Formula	Space group	Theory	Mean interband ε2 from 800 to 2500 nm
Ti₄Ge₂CN	P3̄m1, trigonal	r2SCAN	29
Rh2Pt	Immm	r2SCAN	60
Pd₈Au₂As	P4/mmm, tetragonal	r2SCAN	48
Ti₄MoRu₃	P4/mmm, tetragonal	r2SCAN	28
ErFe6Ge6	P6/mmm	r2SCAN	36
Mo₃OsBe₈	P3m1, trigonal	r2SCAN	45
Sr2Zn3SnGe4	P-4m2	r2SCAN	15
Co2Ni3Ir	Cmmm	r2SCAN	48
HfNbSn₄	I4/mcm, tetragonal	r2SCAN	33
YbCu₂Mo₃O₁₂	P2₁/m, monoclinic	r2SCAN+U	0.25
Y₄Ni₃Bi₈	P4̄m2, tetragonal	r2SCAN+rVV10	35
TiPt2Zn	Pmmn	r2SCAN	30
Sc₃RuGa₃Sn₂	P6̄2m, hexagonal	r2SCAN	23
Ni₂RuCu	P4/mmm, tetragonal	r2SCAN	79
Sc₆PdGa₅	Cmmm, orthorhombic	r2SCAN	30
ScHfZr2P4	P2/m	r2SCAN	12
VMnNiPt	Pmmm	r2SCAN	25
TiNb3Ir4	P4/mmm	r2SCAN	32
Ag₂Au₂In	C2/c, monoclinic	r2SCAN	43
CeCo₄B₄	P4₂/nmc, tetragonal	r2SCAN	35
Ti5Mn4Au	P4/mmm	r2SCAN	40
La₃Au₂Sn₄	C2/m, monoclinic	r2SCAN	28
TiCrMn	Imma	r2SCAN	43
Sc₂Pt₂Sn	C2/c, monoclinic	r2SCAN	37